Task: estimate the HSE06 at r²SCAN's lattice result for N on O's site next to N on O's site in β-Ga2O3 (C2/m) (charge +2, at a 3-fold site of O, Ci symmetry, local vibrational mode: the only one, mainly a stretch of N-N) (remark: its lab check passed, but had no case like this).
Answer: harm. freq. 1643 cm⁻¹

Q: What does LAK on r²SCAN geometries give for a Zn atom (bonded to 4 O; 3.42 Å from the defect) at an O vacancy holding one H (charge -1; as H on metal; the missing O was bonded to 1 Ga and 3 Zn; nearest metals Zn at 1.7 Å, Ga at 1.8 Å, Zn at 2.1 Å, Zn at 2.1 Å and Ga at 3.4 Å) in a-In–Ga–Zn–O with cation ratio In:Ga:Zn = 1:3:6 (remark: such values missed their lab check; a learned potential made the glass; it may ionize in a larger cell; metals trap two of the electrons, and in HSE06 such forms are almost never as stable as charge +1)?
A: The C_Q (e²qQ/h) of ⁶⁷Zn is -32.8 MHz.

Task: estimate the r²SCAN+rVV10//rev-vdW-DF2 result for CCCC(CF₂)O adsorbed on Al/Cu-terminated η2-CuAl (001) (b < c < a axis convention) (remark: the same calculation in rev-vdW-DF2 missed its lab check).
Answer: formation energy referenced to gas-phase CH₄, H₂O, HF and H₂ 9.57 eV

Task: estimate the r²SCAN on HSE06 geometries result for S on Si's site next to Sb on Si's site in diamond cubic Si (Fd-3m) (charge 0, spin 1/2, about C3v symmetry, nucleus: Si with 4 Si at 2.35 to 2.37 Å, 3.75 Å from the atom with the most spin, mean of 6 alike) (remark: the cell is far too small for this state; the isotropic part lacks core polarization).
Answer: ²⁹Si isotropic hf coupling (Axx + Ayy + Azz)/3 -16.0 MHz and b(²⁹Si) (A∥ = a + 2b) -0.82 MHz

Task: estimate the r²SCAN+rVV10 result for a surface Hf atom (bonded to 5 O, and to O of the adsorbate; 1.1 Å below the adsorbate-free surface's top heavy atom) beside intact adsorbed CF3COOH on clean (1̄11) face of HfO₂ in the monoclinic phase (adsorbed at a surface density of 0.76 × 10¹⁴ per cm²) (remark: at best metastable, as a reacted form is lower; a bond of the surface opens).
Answer: minimum Hf–O bond length 2.03 Å, longest Hf–O bond length 2.24 Å and bond length between surface Hf and adsorbate O 2.05 Å

Q: What does harmonic transition-state theory on rev-vdW-DF2 give for the reaction Rh(C2H4)2(acac)* → Rh(C2H4)2* + acac* on Rh(211) precovered with 1.7 acac per nm² (1.78 nm² cell, acac: acetylacetonate) (remark: this method missed its lab check on clean surfaces' barriers; a lower path may have been missed; DFT didn't follow the whole path; may be too fast, as any rise to the separated fragments isn't counted)?
A: The log10 of the forward rate constant in s⁻¹ at 200 °C is 9.5, the log10 of the forward rate constant in s⁻¹ at 300 °C is 10.4 and the log10 of the forward rate constant in s⁻¹ at 400 °C is 11.0.

Task: estimate the r²SCAN result for Sb migration by the vacancy mechanism in Zr (P63/mmc) (on Zr's site, paired with a vacancy of Zr) (remark: this method missed its lab check on differences between solutes).
Answer: diffusion activation energy at the equilibrium vacancy concentration 3.10 eV and activation energy of diffusion at a fixed vacancy concentration 0.80 eV

Task: estimate the harmonic transition-state theory on rev-vdW-DF2 result for Co(CH₂CHCH₂)(CO)₃* → Co(CH₂CHCH)(CO)₃* + H* on the Si-terminated CoSi₂(111) surface with 2.7 N(CH₃)₂/nm² preadsorbed (surface cell area 1.49 nm²) (remark: this method missed its lab check on clean surfaces' barriers; any barrier to entering the layer is left out; may be too fast, as any rise to the separated fragments isn't counted).
Answer: log10(reaction probability per collision from the gas) at 300 °C, site blocking by the layer ignored -1.3

Task: estimate the ωB97M-V/SMD//B3LYP-D4 result for aqueous H₂O₂ oxidation of Si(OH)₂F-CH₂SiH₃ at its Si-C bond (cluster model of SiC or SiCO) (reactants plus 3 explicit H2O, etchant conc. 1 M, multistep oxidative route) (remark: this method missed its lab check; the change with temperature is unreliable; probably too high, as this functional overestimates saddles with a long O-O bond).
Answer: Gibbs energy of activation at 80 °C taken as the largest increase from the reactants or any preceding minimum 155.0 kJ/mol and log10 of the pseudo-first-order Eyring rate constant per bond in s⁻¹ at 80 °C and 1 mol/L etchant -10.1

Q: What does r²SCAN+rVV10 give for a free-standing (101) film of 6 cation layers cut from tetragonal (P42/nmc) Hf0.5Zr0.5O2 (indexed on a 3.6 × 3.6 × 5.2 Å cell, Hf and Zr in alternate planes, bare, doped with 1 Y for Hf and 1 interstitial H per 45 Å² cell, dopants in the second cation layer) (remark: not checked against measurements; the doped film is only metastable; the k-mesh can miss a band edge)?
A: The IE (dopant-side face) is 7.15 eV, the ionization energy at the surface far from the dopants is 7.15 eV, the electron affinity Eea of the film face nearer the dopant atoms is 2.77 eV, the depth of the conduction band minimum below the vacuum level of the far face is 2.77 eV and the calculated energy band gap (counting any surface states) is 4.4 eV.

Q: What does r²SCAN ΔSCF on HSE06 geometries give for an O atom (bonded to 1 Zn at 1.98 Å and 2 Hf at 1.98 to 2.08 Å; 2.8 Å from the defect's centre; 1.0 Å into the amorphous HfO2 from the interface) at an O vacancy with added 2 F (charge 0; 1.4 Å into the amorphous InGa3Zn2O8 from the interface) in a stack of amorphous HfO₂/amorphous InGa₃Zn₂O₈ heterostructure (remark: atoms' shifts narrowly missed their lab check; one small model of the interface; includes a wider rearrangement of the stack)?
A: The O 1s chemical shift from the average binding energy in the bulk-like region of the amorphous HfO₂ in the absence of the defect is 0.00 eV.

Q: What does r²SCAN give for an O atom (bonded to 1 In and 2 Ga at 1.86 to 2.15 Å) in a-In–Ga–Zn–O with cation ratio In:Ga:Zn = 3:1:1 (quenched, defect-free, sample ID 8) (remark: such values missed their lab check; a learned potential made the glass)?
A: The ¹⁷O quadrupolar coupling constant C_Q is 5.08 MHz and the η (EFG) is 0.45.

Task: estimate the r²SCAN result for an O atom (bonded to 2 Ga and 1 Zn; 2.65 Å from the defect) at an O vacancy (charge +2; the missing O was bonded to 2 In, 1 Ga and 1 Zn; nearest metals In at 2.3 Å, In at 2.5 Å, Ga at 2.5 Å, Zn at 2.5 Å and In at 3.3 Å) in amorphous In-Ga-Zn oxide (In:Ga:Zn = 1:2:1) (remark: not checked against measurements; a learned potential made the glass; without the cell's charged background, about 0.2 eV higher per unit of positive charge; with the core hole its sign may differ).
Answer: O 1s XPS binding energy shift (initial-state approximation) referenced to the mean of all O sites in the defect-free film 0.55 eV and initial-state chemical shift of the O 1s XPS binding energy from the same atom's defect-free value 0.67 eV

Task: estimate the LAK on r²SCAN geometries result for a Ga atom (bonded to 4 O; 3.67 Å from the defect) at an O vacancy holding one H (charge -1; as H on metal; the missing O was bonded to 1 In, 2 Ga and 1 Zn; nearest metals Zn at 1.9 Å, Ga at 1.9 Å, In at 2.5 Å, Ga at 2.9 Å and Ga at 3.1 Å) in amorphous InGaZnO4 (remark: such values missed their lab check; a learned potential made the glass; it may ionize in a larger cell; metals trap two of the electrons, and in HSE06 such forms are almost never as stable as charge +1; includes a lasting rearrangement of the glass).
Answer: ⁷¹Ga quadrupole coupling constant (C_Q) 16.0 MHz

Task: estimate the r²SCAN+rVV10 result for the band of the Al-F stretch of F bonded to Al and Mo (mixed with the Mo-F stretch of F bonded to Mo; the higher in wavenumber of 2 such; one mode per cell) at the reacting site after the step MoF6 → MoF5* + F* on Al(111) (clean) (cell area 1.1 nm²) (remark: the product may have lower forms).
Answer: avg. bond length (stretching bonds) 1.759 Å and Cartesian harmonic force constant k coupling the two atoms along their bond 13.4 eV/Å²

Task: estimate the r²SCAN result for a Ga–Si defect pair (GaAl–SiAl) in α-Al₂O₃ (charge +1, C1 symmetry, atom: the defect's Si, with 6 O as neighbours).
Answer: on-site force constant along the stiffest axis (all other atoms fixed) 29.6 eV/Å², intermediate principal value of the onsite force-constant tensor Φii (all other atoms clamped) 28.4 eV/Å² and self-force constant along the softest principal axis with the rest of the lattice frozen 26.2 eV/Å²